DFT results

| crystal | symmetry | theory | site moments (Pt) [μB] |
|---|---|---|---|
| Sr2FePtO6 | C2/m | r2SCAN+U | 0.31 |